DFT results

Hf$_4$N$_3$ (10$\bar{1}$1) (R3m, no. 160)
functional: r2SCAN
specific surface energy: 2.03 J m-2

HgAg$_4$Ge$_2$S$_7$ (110) (Cc, no. 9)
functional: r2SCAN
specific surface energy: 0.29 J m-2

Mg$_2$AsN$_3$ (100) (Cmc2$_1$, no. 36)
functional: r2SCAN
specific surface energy: 1.49 J m-2

AgLiI$_2$ (10$\bar{1}$0) (P3m1, no. 156)
functional: r2SCAN
specific surface energy: 0.13 J m-2

Sc3Ni3Ga (Cmcm), (132) surface, no spin
functional: r2SCAN
specific surface energy: 1.68 J m-2

In$_3$Au$_2$Li$_3$ (01$\bar{1}$5) (R3m, no. 160)
functional: r²SCAN+rVV10
specific surface energy: 0.79 J m-2

AgCaAs (11$\bar{2}$2) (P$\bar{6}$2m, no. 189)
functional: r2SCAN
specific surface energy: 0.91 J m-2

Mo$_2$W$_2$V$_7$ (51$\bar{1}$) (C2/m, no. 12)
functional: r2SCAN
specific surface energy: 2.84 J m-2

LiSiB (110) (F$\bar{4}$3m, no. 216)
functional: r2SCAN
specific surface energy: 1.75 J m-2

Mg2Au3Ga (P-3m1), (11-20) surface
functional: r2SCAN
specific surface energy: 0.78 J m-2

C$_{12}$N$_2$Br$_2$F$_8$ (21$\bar{1}$) (P2$_1$/c, no. 14)
functional: r²SCAN+D4
specific surface energy: 0.09 J m-2

Ba(OCN)I (Pnma), (210) surface
functional: r2SCAN
specific surface energy: 0.29 J m-2

Ti$_2$Ca$_2$BaO$_7$ (100) (I4/mmm, no. 139)
functional: r2SCAN
specific surface energy: 1.07 J m-2

LaPdCuSi2 (I-4m2), (102) surface
functional: r2SCAN
specific surface energy: 1.35 J m-2

IrY$_3$ (111) (Pnma, no. 62)
functional: r2SCAN
specific surface energy: 1.14 J m-2

HfVTc (Imma), (011) surface
functional: r2SCAN
specific surface energy: 3.00 J m-2

GeMoO$_4$ (001) (C2/m, no. 12)
functional: r2SCAN
specific surface energy: 0.90 J m-2

Fe5Ga2Si (I4/mmm), (114) surface
functional: r2SCAN
specific surface energy: 1.51 J m-2

PrAsTe (Pnma), (210) surface
functional: r2SCAN
specific surface energy: 0.71 J m-2

Mn$_4$Lu$_3$Ge$_4$ (121) (Immm, no. 71)
functional: r2SCAN
specific surface energy: 1.24 J m-2

hP12-WB2 (P63/mmc), (20-25) surface
functional: r2SCAN
specific surface energy: 2.50 J m-2

NbHf$_4$ScSi$_4$ (121) (P4/m, no. 83)
functional: r2SCAN
specific surface energy: 1.99 J m-2

Al$_8$Fe$_4$Tb (211) (I4/mmm, no. 139)
functional: r2SCAN
specific surface energy: 1.89 J m-2

ZnHf$_3$O (010) (Cmcm, no. 63)
functional: r2SCAN
specific surface energy: 1.59 J m-2

La$_3$Ge (001) (P4$_2$/n, no. 86)
functional: PBEsol
specific surface energy: 0.91 J m-2

antifluorite Rb$_2$O (111)
functional: r2SCAN
specific surface energy: 0.20 J m-2

Au$_5$Ag$_3$ (111) (Cmmm, no. 65)
functional: r2SCAN
specific surface energy: 1.02 J m-2

Mn5Co2 (R-3m), (01-12) surface
functional: r2SCAN
specific surface energy: 2.05 J m-2

NbP (110) (I4$_1$md, no. 109)
functional: r2SCAN
specific surface energy: 2.30 J m-2

Mn$_2$Ti (11$\bar{2}$2) (P6$_3$/mmc, no. 194)
functional: r2SCAN
specific surface energy: 2.12 J m-2

Pt$_2$Ca$_2$Ge (110) (C2/c, no. 15)
functional: r2SCAN
specific surface energy: 1.00 J m-2

BeFe$_2$ (301) (I4/mcm, no. 140)
functional: r2SCAN
specific surface energy: 2.73 J m-2